{"formula": "C49 hafnium disilicide", "case": "DFT-r2SCAN optimised structure, c0 < a0 < b0", "xc": "DFT (r2SCAN)", "ballistic conductance per unit area across the (111) plane [×10¹⁵ S/m²]": 0.376}
{"formula": "Ca2Hg", "sg": "Pnma", "case": "r2SCAN structure, axes b < a < c", "xc": "r2SCAN+SOC", "ballistic conductance per unit area across the (111) plane [×10¹⁵ S/m²]": 0.333}
{"formula": "LaPdAs", "sg": "P63/mmc", "case": "r2SCAN-relaxed structure", "xc": "r2SCAN+SOC", "ballistic conductance per unit area across the (0001) plane [×10¹⁵ S/m²]": 0.0249, "ballistic conductance per unit area across the (10-10) plane [×10¹⁵ S/m²]": 0.0634, "ballistic conductance per unit area across the (11-20) plane [×10¹⁵ S/m²]": 0.0630, "ballistic conductance per unit area across the (10-11) plane [×10¹⁵ S/m²]": 0.0588}
{"formula": "Lu3Os", "sg": "Pnma", "case": "DFT-r2SCAN optimised structure, c0 < a0 < b0", "xc": "LAK", "ballistic conductance per unit area across the (111) plane [×10¹⁵ S/m²]": 0.212}
{"formula": "CaCd2", "sg": "Imma", "case": "r2SCAN structure, axes a < b < c", "xc": "DFT-PBEsol", "ballistic conductance per unit area across the (001) plane [×10¹⁵ S/m²]": 0.519, "ballistic conductance per unit area across the (100) plane [×10¹⁵ S/m²]": 0.491, "ballistic conductance per unit area across the (010) plane [×10¹⁵ S/m²]": 0.546, "ballistic conductance per unit area across the (110) plane [×10¹⁵ S/m²]": 0.518, "ballistic conductance per unit area across the (101) plane [×10¹⁵ S/m²]": 0.515, "ballistic conductance per unit area across the (011) plane [×10¹⁵ S/m²]": 0.542}
{"formula": "Mg2Ni3P", "sg": "R-3m", "case": "r2SCAN-relaxed structure", "xc": "hybrid DFT (HSE06)", "ballistic conductance per unit area across the (0001) plane [×10¹⁵ S/m²]": 0.913, "ballistic conductance per unit area across the (10-10) plane [×10¹⁵ S/m²]": 0.560, "ballistic conductance per unit area across the (11-20) plane [×10¹⁵ S/m²]": 0.549, "ballistic conductance per unit area across the (10-11) plane [×10¹⁵ S/m²]": 0.574}
{"formula": "LiIr3", "sg": "Imm2", "case": "structure optimized with r2SCAN, axes chosen so that b > c > a", "xc": "r2SCAN+SOC", "ballistic conductance per unit area across the (001) plane [×10¹⁵ S/m²]": 0.738, "ballistic conductance per unit area across the (100) plane [×10¹⁵ S/m²]": 1.10, "ballistic conductance per unit area across the (010) plane [×10¹⁵ S/m²]": 0.633, "ballistic conductance per unit area across the (110) plane [×10¹⁵ S/m²]": 1.08, "ballistic conductance per unit area across the (101) plane [×10¹⁵ S/m²]": 1.02, "ballistic conductance per unit area across the (011) plane [×10¹⁵ S/m²]": 0.744}
{"formula": "PdAl", "sg": "P213", "case": "r2SCAN structure", "xc": "r2SCAN+SOC", "ballistic conductance per unit area across the (001) plane [×10¹⁵ S/m²]": 0.402, "ballistic conductance per unit area across the (110) plane [×10¹⁵ S/m²]": 0.394, "ballistic conductance per unit area across the (111) plane [×10¹⁵ S/m²]": 0.406}
{"formula": "TaOsTe4", "sg": "Pmn21", "case": "crystal structure from r²SCAN, cell edges a, b, c in order of increasing length", "xc": "LAK", "remark": "without dispersion, so weakly bound layers or chains may lie too far apart", "ballistic conductance per unit area across the (111) plane [×10¹⁵ S/m²]": 0.181}
{"formula": "CaMgPb", "sg": "Pnma", "case": "r2SCAN-optimized geometry with lattice parameters b < a < c", "xc": "r2SCAN+SOC", "remark": "its Fermi surface is small, so slight doping could change this greatly", "ballistic conductance per unit area across the (001) plane [×10¹⁵ S/m²]": 0.0544, "ballistic conductance per unit area across the (100) plane [×10¹⁵ S/m²]": 0.0382, "ballistic conductance per unit area across the (010) plane [×10¹⁵ S/m²]": 0.0508, "ballistic conductance per unit area across the (110) plane [×10¹⁵ S/m²]": 0.0471, "ballistic conductance per unit area across the (101) plane [×10¹⁵ S/m²]": 0.0492, "ballistic conductance per unit area across the (011) plane [×10¹⁵ S/m²]": 0.0508}
{"formula": "Li2PtH2", "sg": "Immm", "case": "crystal structure from r²SCAN, cell edges a, b, c in order of increasing length", "xc": "LAK", "ballistic conductance per unit area across the (001) plane [×10¹⁵ S/m²]": 0.0561, "ballistic conductance per unit area across the (100) plane [×10¹⁵ S/m²]": 0.359, "ballistic conductance per unit area across the (010) plane [×10¹⁵ S/m²]": 0.253, "ballistic conductance per unit area across the (110) plane [×10¹⁵ S/m²]": 0.359, "ballistic conductance per unit area across the (101) plane [×10¹⁵ S/m²]": 0.344, "ballistic conductance per unit area across the (011) plane [×10¹⁵ S/m²]": 0.241}
{"formula": "Nb3Se4", "sg": "P63/m", "case": "r2SCAN-relaxed structure", "xc": "r2SCAN+SOC", "ballistic conductance per unit area across the (0001) plane [×10¹⁵ S/m²]": 0.296, "ballistic conductance per unit area across the (10-10) plane [×10¹⁵ S/m²]": 0.0509, "ballistic conductance per unit area across the (11-20) plane [×10¹⁵ S/m²]": 0.0502, "ballistic conductance per unit area across the (10-11) plane [×10¹⁵ S/m²]": 0.275}
{"formula": "scandium digermanide (ScGe2)", "sg": "Cmcm", "xc": "RPBE", "remark": "not checked against measurements", "ballistic conductance per unit area across the (001) plane [×10¹⁵ S/m²]": 0.695, "ballistic conductance per unit area across the (100) plane [×10¹⁵ S/m²]": 0.573, "ballistic conductance per unit area across the (010) plane [×10¹⁵ S/m²]": 0.460, "ballistic conductance per unit area across the (110) plane [×10¹⁵ S/m²]": 0.568, "ballistic conductance per unit area across the (101) plane [×10¹⁵ S/m²]": 0.616, "ballistic conductance per unit area across the (011) plane [×10¹⁵ S/m²]": 0.692}
{"formula": "Pt3Ga", "sg": "P4/mbm", "case": "r2SCAN-relaxed structure", "xc": "r2SCAN+SOC", "ballistic conductance per unit area across the (001) plane [×10¹⁵ S/m²]": 0.360, "ballistic conductance per unit area across the (100) plane [×10¹⁵ S/m²]": 0.472, "ballistic conductance per unit area across the (110) plane [×10¹⁵ S/m²]": 0.482, "ballistic conductance per unit area across the (101) plane [×10¹⁵ S/m²]": 0.456, "ballistic conductance per unit area across the (111) plane [×10¹⁵ S/m²]": 0.469}
{"formula": "B19 AuCd", "case": "r2SCAN-optimized geometry with lattice parameters b < a < c", "xc": "LAK", "ballistic conductance per unit area across the (001) plane [×10¹⁵ S/m²]": 0.780, "ballistic conductance per unit area across the (100) plane [×10¹⁵ S/m²]": 0.817, "ballistic conductance per unit area across the (010) plane [×10¹⁵ S/m²]": 0.807, "ballistic conductance per unit area across the (110) plane [×10¹⁵ S/m²]": 0.810, "ballistic conductance per unit area across the (101) plane [×10¹⁵ S/m²]": 0.813, "ballistic conductance per unit area across the (011) plane [×10¹⁵ S/m²]": 0.792}
{"formula": "LiPt", "sg": "P-6m2", "xc": "RPBE", "remark": "not checked against measurements", "ballistic conductance per unit area across the (0001) plane [×10¹⁵ S/m²]": 0.249, "ballistic conductance per unit area across the (10-10) plane [×10¹⁵ S/m²]": 0.882, "ballistic conductance per unit area across the (11-20) plane [×10¹⁵ S/m²]": 0.930, "ballistic conductance per unit area across the (10-11) plane [×10¹⁵ S/m²]": 0.792, "⟨G/A⟩ in the ballistic limit, averaged over all plane normals [×10¹⁵ S/m²]": 0.759}
{"formula": "filled skutterudite SrRu4Sb12", "case": "r2SCAN-relaxed structure", "xc": "DFT-PBEsol", "ballistic conductance per unit area across the (001) plane [×10¹⁵ S/m²]": 0.145, "ballistic conductance per unit area across the (110) plane [×10¹⁵ S/m²]": 0.151, "ballistic conductance per unit area across the (111) plane [×10¹⁵ S/m²]": 0.154}
{"formula": "TiCuSi", "sg": "Pnma", "case": "r2SCAN-optimized geometry with lattice parameters b < a < c", "xc": "DFT (r2SCAN)", "ballistic conductance per unit area across the (111) plane [×10¹⁵ S/m²]": 0.383}
{"formula": "LuPtSn", "sg": "P-62m", "case": "r2SCAN-relaxed structure", "xc": "DFT (r2SCAN)", "ballistic conductance per unit area across the (0001) plane [×10¹⁵ S/m²]": 0.406, "ballistic conductance per unit area across the (10-10) plane [×10¹⁵ S/m²]": 0.190, "ballistic conductance per unit area across the (11-20) plane [×10¹⁵ S/m²]": 0.183, "ballistic conductance per unit area across the (10-11) plane [×10¹⁵ S/m²]": 0.377}
{"formula": "V8N", "sg": "P42/mnm", "case": "r2SCAN-relaxed structure", "xc": "LAK", "ballistic conductance per unit area across the (001) plane [×10¹⁵ S/m²]": 1.05, "ballistic conductance per unit area across the (100) plane [×10¹⁵ S/m²]": 0.616, "ballistic conductance per unit area across the (110) plane [×10¹⁵ S/m²]": 0.631, "ballistic conductance per unit area across the (101) plane [×10¹⁵ S/m²]": 1.01, "ballistic conductance per unit area across the (111) plane [×10¹⁵ S/m²]": 0.981}
{"formula": "HfCuSi2", "sg": "P4/nmm", "case": "r2SCAN-relaxed structure", "xc": "hybrid DFT (HSE06)", "ballistic conductance per unit area across the (001) plane [×10¹⁵ S/m²]": 0.400, "ballistic conductance per unit area across the (100) plane [×10¹⁵ S/m²]": 0.570, "ballistic conductance per unit area across the (110) plane [×10¹⁵ S/m²]": 0.523, "ballistic conductance per unit area across the (101) plane [×10¹⁵ S/m²]": 0.559, "ballistic conductance per unit area across the (111) plane [×10¹⁵ S/m²]": 0.524}
{"formula": "L12 VIr3", "xc": "DFT-PBEsol", "remark": "not checked against measurements", "ballistic conductance per unit area across the (001) plane [×10¹⁵ S/m²]": 0.748, "ballistic conductance per unit area across the (110) plane [×10¹⁵ S/m²]": 0.724, "ballistic conductance per unit area across the (111) plane [×10¹⁵ S/m²]": 0.738, "⟨G/A⟩ in the ballistic limit, averaged over all plane normals [×10¹⁵ S/m²]": 0.734}
{"formula": "filled skutterudite BaRu4Sb12", "case": "r2SCAN-relaxed structure", "xc": "r2SCAN+SOC", "ballistic conductance per unit area across the (001) plane [×10¹⁵ S/m²]": 0.114, "ballistic conductance per unit area across the (110) plane [×10¹⁵ S/m²]": 0.119, "ballistic conductance per unit area across the (111) plane [×10¹⁵ S/m²]": 0.121}
{"formula": "TiAl3-type TaPd3", "case": "r2SCAN-relaxed structure", "xc": "DFT-PBEsol", "ballistic conductance per unit area across the (001) plane [×10¹⁵ S/m²]": 0.453, "ballistic conductance per unit area across the (100) plane [×10¹⁵ S/m²]": 0.500, "ballistic conductance per unit area across the (110) plane [×10¹⁵ S/m²]": 0.539, "ballistic conductance per unit area across the (101) plane [×10¹⁵ S/m²]": 0.488, "ballistic conductance per unit area across the (111) plane [×10¹⁵ S/m²]": 0.528}